Calculated properties

| Compound | Space group | Case | Method | Remark | Result |
|---|---|---|---|---|---|
| Pb$_{3}$SnFe$_{2}$ | Fmm2 | - | PBEsol+DMFT | - | long-time d-shell moment in the paramagnet (maximum over sites) 2.272 μB; maximum instantaneous local moment of a d shell 2.574 μB |
| ordered NiZr$_{0.875}$Ti$_{0.125}$ | I4/mmm | - | PBEsol+DMFT | - | long-time d-shell moment in the paramagnet (maximum over sites) 1.191 μB; maximum instantaneous local moment of a d shell 1.905 μB |
| BaFeSi3 | I4mm | neutral Fe vacancy, 25-atom cell | PBEsol+DMFT | - | long-time d-shell moment in the paramagnet (maximum over sites) 0.324 μB; maximum instantaneous local moment of a d shell 1.688 μB |
| AlCo$_{2}$Mn | P4/mmm | Co$_{\mathrm{Al}}^{×}$ defect, 32-atom host supercell | PBEsol+DMFT | - | long-time d-shell moment in the paramagnet (maximum over sites) 3.247 μB; maximum instantaneous local moment of a d shell 3.469 μB |
| VN | I41md | (110) surface, 4.7 Å film | PBEsol+DMFT | - | long-time d-shell moment in the paramagnet (maximum over sites) 0.439 μB; maximum instantaneous local moment of a d shell 1.755 μB |
| MoYO$_{3}$ | Pnma | - | PBEsol+DMFT | not the ground state | long-time d-shell moment in the paramagnet (maximum over sites) 2.651 μB; maximum instantaneous local moment of a d shell 2.848 μB |
| CuAl2-type diiron boride | - | - | PBEsol+DMFT | - | long-time d-shell moment in the paramagnet (maximum over sites) 1.064 μB; maximum instantaneous local moment of a d shell 2.024 μB |
| V$_{2}$PtS$_{6}$ | C2/m | nanosheet, number of layers: 2 | PBEsol+DMFT | - | long-time d-shell moment in the paramagnet (maximum over sites) 0.084 μB; maximum instantaneous local moment of a d shell 1.750 μB; quasi-particle mass in units of the bare band mass 1.061 |
| Fe$_{4}$Mn | Fmmm | - | PBEsol+DMFT | - | long-time d-shell moment in the paramagnet (maximum over sites) 1.668 μB; maximum instantaneous local moment of a d shell 2.429 μB |
| ZnNi$_{14}$Ta | P4/mmm | - | PBEsol+DMFT | - | long-time d-shell moment in the paramagnet (maximum over sites) 0.332 μB; maximum instantaneous local moment of a d shell 1.046 μB |
| 2H-NbTe2 | P63/mmc | - | PBEsol+DMFT | - | long-time d-shell moment in the paramagnet (maximum over sites) 0.266 μB; maximum instantaneous local moment of a d shell 1.761 μB; quasi-particle mass in units of the bare band mass 1.167 |
| VNiO$_{4}$ | C2/m | (110) surface, 10.5 Å thin film | PBEsol+DMFT | - | long-time d-shell moment in the paramagnet (maximum over sites) 1.531 μB; maximum instantaneous local moment of a d shell 1.692 μB |